Compound; Space group; Theory; Remark; Mixing energy relative to YZrIr2Al and YZrIr2Ga in the I-4m2 structure [meV/atom]
orthorhombic Y2Zr2Ir4AlGa; C222, No. 21; GGA-PBEsol; doubtful: the cell and its end members may not have kept one structure; 0.867